Computed values

Compound, Symmetry, Method, Result
tetragonal Mn2Al, I4/mmm, r2SCAN meta-GGA, density 5.61 g cm⁻³; energy relative to competing phases 38 meV per atom; cohesive energy 3.54 eV/atom; D(EF) 0.77 per eV per atom
YMn3B2, P6/mmm, r2SCAN meta-GGA, modulus of rigidity (G) 112 GPa; E 260 GPa
triclinic In2GeTe4, P-1, r2SCAN+rVV10, density 5.84 g cm⁻³; energy relative to competing phases 45 meV per atom; cohesive energy 3.05 eV/atom
full-Heusler Ni2ZrGa, -, r2SCAN meta-GGA, net magnetic moment μ 0.00 Bohr magnetons per atom
hexagonal U2Os3Ir, P63/mmc, r2SCAN meta-GGA, density 19.27 g cm⁻³; energy relative to competing phases 75 meV per atom; cohesive energy 7.34 eV/atom; D(EF) 1.18 per eV per atom
cubic LiCdBi, F-43m, r2SCAN+rVV10, density 6.89 g cm⁻³; energy relative to competing phases -38 meV per atom; cohesive energy 2.15 eV/atom; D(EF) 0.00 per eV per atom
orthorhombic MgBeSe2, Pmn21, r2SCAN+rVV10, E_form -1.17 eV/atom
orthorhombic YZrO2N, Pna21, r2SCAN meta-GGA, bulk elastic modulus 188 GPa